Simulation summary

tetragonal Ca₂PdNi₃As₄ (P4̄m2, #115), neutral Ca-site vacancy, supercell size: 30 atoms by r2SCAN meta-GGA => mean outward shift of the defect site's first shell of neighbours -0.015 Å, largest shift of a host atom 0.053 Å
trigonal cobalt dibromide (CoBr₂) (P3̄m1, #164), nanosheet, thickness 1 layer by rVV10 => ionization potential 6.2 eV
Ca2RhAl3 (P63/mmc), neutral Al-on-Rh antisite, 36-atom cell, from the pure elements by MACE-MPA-0 (machine-learned potential) => formation energy 1.3 eV
tetragonal Hf₂VC₃ (I4/mmm, #139), (110) surface plane, 9.0 Å thick layer by HSE12s (remark: doubtful: it includes the strain energy of another functional's geometry) => surface energy 1.3 J/m²